Simulation summary

When a surface F atom (bonded to Sn; level with the surface's top heavy atom; one of 6 alike) of fluorinated rutile SnO2(110) slab with 4.7 singly coordinated and 4.7 bridge-bonded F atoms per nm² of surface is calculated with r2SCAN on r2SCAN+rVV10 geometries, the atoms-in-molecules (AIM) charge on F in the ground state is -0.69 e and the Q_Bader of F (final state, incl. core-hole charge) is 0.04 e.
We ran r2SCAN on r2SCAN+rVV10 geometries on an F atom (in F5W; bonded to W, and to Hf of the surface; one of 2 alike) of reacted WF6 (split into F5W (on Hf and O) and F (on Hf)) on bare monoclinic HfO2(-111) (coverage 0.76 per nm²) (remark: other products may be lower) and found that its atoms-in-molecules (AIM) charge on F in the ground state is -0.73 e, its Q_Bader of F (final state, incl. core-hole charge) is -0.03 e, its increase in the adsorbate's Bader electron population with the core hole (an overestimate of the charge transfer) is 0.22 and its CLS_max − CLS_min for F 1s over like atoms (initial state) is 0.24 eV.
We ran r2SCAN on r2SCAN+rVV10 geometries on a surface F atom (bonded to 2 Ti; 0.6 Å below the surface's top heavy atom; one of 6 alike) of fluorinated rutile TiO2(110), with 5.2 terminal F and 5.2 bridging F per nm² (remark: one of several forms of this termination; the surface is metastable, as it has a lower form) and found that its atoms-in-molecules (AIM) charge on F in the ground state is -0.68 e and its Q_Bader of F (final state, incl. core-hole charge) is 0.01 e.
When an F atom (bonded to Ta of the surface; F-surface Ta 1.88 Å) of reacted hexafluorobutadiene (split into C4F2 (on N and Ta) and 4 × F (on Ta)) on clean, distorted cubic TaN(100) surface (coverage = 0.65/nm2) is calculated with r2SCAN on r2SCAN+rVV10 geometries (remark: the thin slab distorts; the surface is metastable, as it has a lower form; other products may be lower), the atoms-in-molecules (AIM) charge on F in the ground state is -0.66 e, the Q_Bader of F (final state, incl. core-hole charge) is 0.01 e and the increase in the adsorbate's Bader electron population with the core hole (an overestimate of the charge transfer) is 0.45.
When an F atom (bonded to W) of intact adsorbed WF6 on hydroxylated α-Al2O3(0001), with 15.3 bridging OH per nm² (coverage 0.73 per nm²) is calculated with r2SCAN on r2SCAN+rVV10 geometries (remark: a bond of the surface opens), the atoms-in-molecules (AIM) charge on F in the ground state is -0.57 e.
When an F atom (bonded to W, and to Al of the surface; one of 3 alike) of intact adsorbed WF6 on bare AlN(10-10) (coverage 1.08 per nm²) is calculated with r2SCAN on r2SCAN+rVV10 geometries (remark: partly dissociated, with a bond stretched by over 18%; at best metastable, as a reacted form is lower; less sure, as electrons probably drifted into a level that the hole pulls down), the Q_Bader of F (final state, incl. core-hole charge) is -0.06 e and the increase in the adsorbate's Bader electron population with the core hole (an overestimate of the charge transfer) is 0.19.
We ran DFT (r2SCAN) on a substitutional F impurity at the O site complexed with a substitutional S impurity at the O site in ZnO (charge +1, atom: F with 4 Zn at 2.16 to 2.17 Å, part of the defect) and found that its QTAIM atomic charge of F in the ground state is -0.80 e.
We ran r2SCAN on r2SCAN+rVV10 geometries on an F atom (bonded to Xe, and to Si of the surface) of intact adsorbed XeF2 on dehydrated amorphous SiO2 with strained, exposed Si sites and 1.4 free OH/nm² (coverage = 0.69/nm2) (remark: one small patch, and a learned potential made the glass; the surface is metastable, as it has a lower form; at best metastable, as a reacted form is lower; less sure, as electrons probably drifted into a level that the hole pulls down) and found that its Q_Bader of F (final state, incl. core-hole charge) is -0.04 e and its increase in the adsorbate's Bader electron population with the core hole (an overestimate of the charge transfer) is 0.29.
We ran r2SCAN on r2SCAN+rVV10 geometries on an F atom (in CF2; bonded to C; one of 2 alike) of reacted CF2 (inserted into a surface Si-Si bond) on Si(100)-(2×1) with the dangling bond of every dimer atom saturated by one Cl (coverage = 0.85/nm2) (remark: other products may be lower) and found that its atoms-in-molecules (AIM) charge on F in the ground state is -0.66 e, its Q_Bader of F (final state, incl. core-hole charge) is 0.04 e and its increase in the adsorbate's Bader electron population with the core hole (an overestimate of the charge transfer) is 0.37.
When F on N's site next to Ge on Ga's site in wurtzite GaN (P63mc) (charge +1, atom: F with 3 Ga at 2.01 to 2.05 Å and 2 N at 2.60 Å, part of the defect) is calculated with DFT (r2SCAN), the QTAIM atomic charge of F in the ground state is -0.84 e.
We ran r2SCAN on r2SCAN+rVV10 geometries on an F atom (bonded to Cl; accepting an H bond from N; one of 3 alike) of intact adsorbed ClF3 on non-crystalline Si3N4 functionalized with NH2 at 4.3 groups/nm² and NH at 4.3 groups/nm² (coverage = 0.86/nm2) (remark: one small patch, and a learned potential made the glass; the surface is metastable, as it has a lower form; at best metastable, as a reacted form is lower; less sure, as electrons probably drifted into a level that the hole pulls down) and found that its Q_Bader of F (final state, incl. core-hole charge) is 0.05 e and its increase in the adsorbate's Bader electron population with the core hole (an overestimate of the charge transfer) is 0.34.
We ran r2SCAN on r2SCAN+rVV10 geometries on a surface F atom (bonded to 3 La; 0.2 Å below the surface's top heavy atom; one of 10 alike) of fluorinated hexagonal La2O3(0001), with 15.0 F per nm² (remark: one of several forms of this termination; the surface is metastable, as it has a lower form) and found that its atoms-in-molecules (AIM) charge on F in the ground state is -0.80 e and its CLS_max − CLS_min for F 1s over like atoms (initial state) is 0.91 eV.
We ran DFT (r2SCAN) on BaF2 (No. 225) (cubic fluorite phase) and found that its Bader charge of F (on the site beside 4 Ba and 6 F) is -0.86 e and its Bader charge of Ba (on the site beside 8 F) is 1.71 e.
When an F atom (in F2N; bonded to N; one of 2 alike) of reacted NF3 (split into F2N (on Ge) and F (on Si)) on Si0.5Ge0.5(100)-(2×1), with one H on each dimer atom (coverage 0.82 per nm²) is calculated with r2SCAN on r2SCAN+rVV10 geometries (remark: one random arrangement of the alloy; other products may be lower), the atoms-in-molecules (AIM) charge on F in the ground state is -0.37 e.
We ran DFT (r2SCAN) on F trapped at a vacancy of Al in RuAl (Pm-3m) (F next to 2 Al and 2 Ru, one Ru atom moved from its own site to a site of Al) and found that its q_Bader(F) is -0.93 e and its volume of the F atom's Bader basin is 10.3 Å³.
When F hopping between interstitial positions in RhAl (No. 221) (highest saddle point along the three-dimensional migration path, F adjacent to 3 Al and 2 Rh) is calculated with DFT (r2SCAN), the q_Bader(F) is -0.95 e and the volume of the F atom's Bader basin is 8.4 Å³.
When an F atom (in F3S; bonded to S; F-S 1.73 Å) of reacted SF6 (split into F3S (on Si) and 3 × F (on Ti)) on clean (001)-oriented C54 TiSi2 surface (coverage = 0.64/nm2) is calculated with r2SCAN on r2SCAN+rVV10 geometries (remark: the thin slab distorts; the surface is metastable, as it has a lower form; other products may be lower; a charge-transfer final state, so the main line may lie higher), the Q_Bader of F (final state, incl. core-hole charge) is 0.02 e and the increase in the adsorbate's Bader electron population with the core hole (an overestimate of the charge transfer) is 0.72.
We ran r2SCAN on r2SCAN+rVV10 geometries on an F atom (bonded to Mo, and to Ti of the surface; one of 4 alike) of intact adsorbed MoF6 on pristine TiN (100) facet (coverage = 0.86/nm2) and found that its atoms-in-molecules (AIM) charge on F in the ground state is -0.68 e, its Q_Bader of F (final state, incl. core-hole charge) is -0.02 e, its increase in the adsorbate's Bader electron population with the core hole (an overestimate of the charge transfer) is 0.60 and its CLS_max − CLS_min for F 1s over like atoms (initial state) is 0.10 eV.
When the V_Al–F complex in OsAl (No. 221) (F coordinated by 2 Al, one Os displaced from its lattice site onto the Al sublattice) is calculated with DFT (r2SCAN), the q_Bader(F) is -0.92 e and the volume of the F atom's Bader basin is 10.2 Å³.
When an F atom (in C4F4; bonded to C; F-C 1.30 Å) of reacted hexafluorobutadiene (split into C4F4 (on O and Zr) and 2 × F (on Zr)) on bare, unpassivated (-111) surface of the monoclinic polymorph of ZrO2 (coverage = 0.75/nm2) is calculated with r2SCAN on r2SCAN+rVV10 geometries (remark: other products may be lower), the atoms-in-molecules (AIM) charge on F in the ground state is -0.64 e, the Q_Bader of F (final state, incl. core-hole charge) is 0.07 e and the increase in the adsorbate's Bader electron population with the core hole (an overestimate of the charge transfer) is 0.35.
We ran r2SCAN on r2SCAN+rVV10 geometries on an F atom (in F3S; bonded to S; one of 3 alike) of reacted SF6 (split into F3S (on Co) and 3 × F (on Si)) on clean Si-Co-Si trilayer-terminated CoSi2(111) (coverage = 0.91/nm2) (remark: other products may be lower) and found that its atoms-in-molecules (AIM) charge on F in the ground state is -0.66 e, its Q_Bader of F (final state, incl. core-hole charge) is 0.01 e and its increase in the adsorbate's Bader electron population with the core hole (an overestimate of the charge transfer) is 0.80.
We ran DFT (r2SCAN) on a substitutional F impurity at the C site complexed with a substitutional P impurity at the C site in 4H-SiC (4H polytype, charge 0, on the C site with 4 Si at 1.89 Å, atom: F with 1 Si at 1.60 Å, part of the defect) and found that its QTAIM atomic charge of F in the ground state is -0.94 e.
We ran DFT (r2SCAN) on F on O's site in cubic Y2O3 (Ia-3) (charge -1, atom: F with 4 Y at 2.30 to 2.40 Å and 5 O at 2.56 to 2.63 Å, part of the defect) and found that its QTAIM atomic charge of F in the ground state is -0.86 e.
We ran r2SCAN on r2SCAN+rVV10 geometries on an F atom (in F5W; bonded to W) of the adsorbed product of the step WF6 → WF5* + F* on Ru(0001) (clean surface) (coverage = 0.99/nm2) (remark: the product may have lower forms) and found that its atoms-in-molecules (AIM) charge on F in the ground state is -0.59 e, its Q_Bader of F (final state, incl. core-hole charge) is 0.03 e and its increase in the adsorbate's Bader electron population with the core hole (an overestimate of the charge transfer) is 0.80.
When one fluorine atom introduced into the amorphous TiSi structure (single cell, lowest-energy site, Ti neighbors at 2.07, 2.12, 2.13 and 2.16 Å) is calculated with DFT (r2SCAN) (remark: a most stable site has a host atom moved to another place, and a lower one may have been missed; a learned potential made the glass), the Bader atomic charge q(F) is -0.86 e, the approximate partial molar volume of fluorine (per atom) is 7.4 Å³ and the max. displacement u_max of the host atoms (reached by Si) is 1.89 Å.
We ran DFT (r2SCAN) on F hopping between interstitial positions in TiSi (No. 62) (highest saddle point along the three-dimensional migration path, F adjacent to 1 Si and 2 Ti) and found that its q_Bader(F) is -1.00 e and its volume of the F atom's Bader basin is 9.0 Å³.
When an F atom (in C5HF6O2; bonded to C; one of 6 alike) of reacted hexafluoroacetylacetone (enol) (split into C5HF6O2 (on In and Zn) and H (on O)) on clean amorphous InGaZnO4 surface (coverage = 0.86/nm2) is calculated with r2SCAN on r2SCAN+rVV10 geometries (remark: one small patch, and a learned potential made the glass; other products may be lower), the atoms-in-molecules (AIM) charge on F in the ground state is -0.65 e, the Q_Bader of F (final state, incl. core-hole charge) is 0.07 e, the increase in the adsorbate's Bader electron population with the core hole (an overestimate of the charge transfer) is 0.13 and the CLS_max − CLS_min for F 1s over like atoms (initial state) is 0.38 eV.
We ran r2SCAN on r2SCAN+rVV10 geometries on an F atom (bonded to Ge) of intact adsorbed GeF4 on bare Cu(111) (coverage 1.14 per nm²) (remark: at best metastable, as a reacted form is lower) and found that its atoms-in-molecules (AIM) charge on F in the ground state is -0.69 e, its Q_Bader of F (final state, incl. core-hole charge) is 0.01 e and its increase in the adsorbate's Bader electron population with the core hole (an overestimate of the charge transfer) is 0.59.
We ran DFT (r2SCAN) on a substitutional F impurity at the O site complexed with a substitutional S impurity at the O site in monoclinic Ga2O3 (charge +1, on the O site with 3 Ga at 1.84 to 1.94 Å, atom: F with 3 Ga at 1.95 to 2.22 Å, part of the defect) and found that its QTAIM atomic charge of F in the ground state is -0.79 e.
We ran r2SCAN on r2SCAN+rVV10 geometries on an F atom (bonded to H, and to Mo of the surface; donating an H bond to O) of intact adsorbed HF on O(2×1)/Mo(110) with threefold-hollow adsorption at θ_O = 0.5 (coverage = 0.89/nm2) (remark: at best metastable, as a reacted form is lower) and found that its atoms-in-molecules (AIM) charge on F in the ground state is -0.80 e, its Q_Bader of F (final state, incl. core-hole charge) is -0.07 e and its increase in the adsorbate's Bader electron population with the core hole (an overestimate of the charge transfer) is 0.26.
We ran DFT (r2SCAN) on the V_Co–F complex in CoAl (No. 221) (fluorine with 1 Co and 4 Al in its coordination shell) (remark: run without spin, though r2SCAN would give the crystal moments) and found that its q_Bader(F) is -1.01 e and its volume of the F atom's Bader basin is 9.6 Å³.
When one fluorine atom introduced into the amorphous Ti42Si8N50 structure (single cell, lowest-energy site, Ti neighbors at 2.10, 2.17, 2.17 and 2.46 Å) is calculated with DFT (r2SCAN) (remark: a most stable site has a host atom moved to another place, and a lower one may have been missed; a learned potential made the glass), the Bader atomic charge q(F) is -0.82 e, the approximate partial molar volume of fluorine (per atom) is -1.7 Å³ and the max. displacement u_max of the host atoms (reached by N) is 2.09 Å.